Calculated properties

Lu₂TlF₇ (Cmmm)
functional: r²SCAN
average volume per atom: 16 Å³ per atom

Be₄Rh₃ (R-3m)
functional: r²SCAN
average volume per atom: 10 Å³ per atom

InGa3BiSb3 (R3m)
functional: r²SCAN+rVV10
average volume per atom: 31 Å³ per atom

TcCoO₃ (R3c)
functional: r²SCAN+U
average volume per atom: 11 Å³ per atom

Ag₂CsH₃ (P6/mmm)
functional: r²SCAN
average volume per atom: 21 Å³ per atom

LuNaCs₂Cl₆ double perovskite
functional: r²SCAN0
average volume per atom: 30 Å³ per atom

MnCrO₄H (Pc)
functional: r²SCAN+U
average volume per atom: 8 Å³ per atom

CoNpB₄ (P4/mmm)
functional: r²SCAN
average volume per atom: 10 Å³ per atom